| Formula | Space group | Method | Result |
|---|---|---|---|
| K2TcBr5Cl | I4mm | r2SCAN+rVV10 | average spin moment ms per Tc site including the moments it induces 3 μ_B |
| BaPtGa | P213 | r2SCAN | nearest-neighbour bond length d(Pt–Ga) 2.48 Å; nearest-neighbour bond length d(Ba–Pt) 3.11 Å |
| TiS | P-6m2 | r2SCAN | density of states at the Fermi energy 0.15 per eV per atom |
| orthorhombic WP | - | r2SCAN | ħω_p 3.66 eV; Fermi-surface rms average of vF 4.44 ×10⁵ m/s; ρλ 17.3 ×10⁻¹⁶ Ω m²; smallest principal plasma frequency 2.78 eV; ωp,max 4.18 eV; figure of merit ρλ along the optimal transport axis 13.2 ×10⁻¹⁶ Ω m² |
| Y3CoRh | P21/m | r2SCAN | formation energy from the elements -0.4 eV atom⁻¹ |
| Zr5Rh4Pd | P4/mmm | r2SCAN | ε2^inter(0.5 eV) 92; ε2^inter(0.75 eV) 43; ε2^inter(1 eV) 27; ε2^inter(1.25 eV) 19; ε2^inter(1.5 eV) 13; ε2^inter(2 eV) 8.2 |
| La2Ni12P5 | P21/m | r2SCAN | ρλ figure of merit along the worst transport axis 41.0 ×10⁻¹⁶ Ω m² |
| PbHgBr4 | C2/m | HSE06 | calculated minimum direct band gap 3.10 eV; calculated band-gap energy (incl. SOC) 2.47 eV; calculated smallest direct gap including spin–orbit coupling (SOC) 3.04 eV |
| Fe2SnI8 | C2/m | r2SCAN+U+rVV10 | average volume of iron atoms by Bader partitioning 14.2 Å³; average volume of tin atoms by Bader partitioning 24.6 Å³; average volume of iodine atoms by Bader partitioning 49.3 Å³ |
| Os3Sn7 | Im-3m | r2SCAN | density of states at the Fermi energy 0.56 per eV per atom |
| Ti3RuCu2 | P4/mmm | r2SCAN | ħω_p 3.65 eV; Fermi-surface rms average of vF 3.52 ×10⁵ m/s; ρλ 13.7 ×10⁻¹⁶ Ω m²; smallest principal plasma frequency 2.49 eV; ωp,max 4.11 eV; figure of merit ρλ along the optimal transport axis 10.7 ×10⁻¹⁶ Ω m² |
| Ba3Mg2PuO9 | P-3m1 | r2SCAN | number of electrons in occupied 2p states per O atom 5.0; DOS-weighted average of E − EF over occupied O 2p states -2.45 eV |